Calculated properties

NiGe₃S₄ (space group Pmmm, No. 47) (cell parameters taken from SnGe₃S₄) was studied in MS2, where its net magnetic moment μ equals 0.24 Bohr magnetons per atom. Ag₄Au₅Pd (space group P2/m, No. 10) was studied in r²SCAN, where its D(E) averaged from about 0.2 eV below to about 0.2 eV above E_F equals 0.292 states/eV per atom, its G_VRH equals 29.25 GPa, its Hill Young's modulus E_H equals 81.84 GPa, its Hill-averaged Poisson ratio equals 0.399, its longitudinal wave speed c_L in a polycrystal equals 3.431 km/s and its isotropic aggregate V_S equals 1.406 km/s. Within HSE06, an isolated sheet of TiSn₃Se₈ (-0.75% in-plane uniaxial strain perpendicular to the shortest lattice vector) is found to have a resulting in-plane strain in the transverse direction of 0.173 %. Within AM05, HgAsP (space group P3m1) (remark: doubtful: it relaxed to a cell whose proportions differ from the given one's by over 8%) is found to have a calculated band gap of 0.59 eV. Within HISS, Li₁₄Mn₂O₉ (space group P3̄, No. 147) (under biaxial strain of +1% in the (0001) plane) is found to have a net magnetic moment μ of 0.40 Bohr magnetons per atom. PdNi₂In (space group P4/mmm, No. 123) (under biaxial strain of +1% in the (001) plane) was studied in r²SCAN, where its net magnetic moment μ equals 0.20 Bohr magnetons per atom. Within optB88-vdW, Sr2Cu2SiGe3 (space group Amm2) is found to have a mean atomic volume of 21.4 Å³ per atom. AgCuIn (space group P6̄m2, No. 187) (at p = 9 GPa) was studied in r²SCAN, where its unit-cell edge length a equals 4.499 Å, its lattice parameter c equals 10.86 Å, its ρ_calc equals 9.990 g/cm^3, its average nearest-neighbor distance equals 2.607 Å, its shortest In–neighbor distance in the first coordination shell equals 2.597 Å and its longest In–X distance (X = first-shell neighbor) equals 2.984 Å. Sr₂SI₂ (space group R3̄m, No. 166) was studied in SevenNet-0+D3(BJ) (machine-learned potential), where its heat of formation equals -2.12 eV atom⁻¹. Within LDA, VHf₂SeS₅ (space group Cm, No. 8) is found to have a D(E) averaged from about 0.2 eV below to about 0.2 eV above E_F of 0.477 states/eV per atom, a spin polarisation in the vicinity of the Fermi level of 95.83 % and a maximum local spin moment of 0.979 μ_B. LiTi₂C (space group R3̄m, No. 166) was studied in PET-OMat-S (machine-learned potential), where its G_VRH equals 34.19 GPa, its Hill Young's modulus E_H equals 86.52 GPa, its elastic modulus C11 equals 207.7 GPa, its elastic modulus C12 equals 42.06 GPa, its elastic modulus C13 equals 14.79 GPa and its elastic modulus C33 equals 72.68 GPa. AgH₄WNSe₄ (space group I4̄, No. 82) was studied in HSE06+D3, where its ρ_calc equals 5.095 g/cm^3, its average nearest-neighbor distance equals 1.765 Å, its unit-cell edge length a equals 8.262 Å, its lattice parameter c equals 5.974 Å and its average distance from the Se site to the atoms in its nearest-neighbour shell equals 2.331 Å.